DFT results

Crystal & Symmetry & System & Method & Electron affinity [eV] \\
\hline
ordered PbS$_{0.2}$Te$_{0.8}$ & C2/m & (100) surface, t$_{film}$ = 12.9 Å & PBEsol & 4.06 \\
InGaSe3 & P21/m & sheet, 2 layers & GAM & 4.58 \\
ScKSe$_2$ & R$\bar{3}$m & (11$\bar{2}$0) surface, t$_{film}$ = 7.9 Å & HSE06 & 2.34 \\
Cu$_2$GeSe$_2$Te & Imm2 & (100) surface, t$_{film}$ = 4.0 Å & PBEsol & 4.34 \\
ThNa$_2$P$_2$ & P$\bar{3}$m1 & (11$\bar{2}$0) surface, t$_{film}$ = 10.9 Å & PBEsol & 2.75 \\
Sb$_2$SeTe$_2$ & P2$_1$/m & 2D sheet, 2 ML & rVV10 & 4.78 \\
hafnium disulfide & R$\bar{3}$m & 2D sheet, 3 ML & LDA & 5.49 \\
CdZn4S2Te3 & R3m & (11-20) surface, 4.2 Å film & r²SCAN & 3.05 \\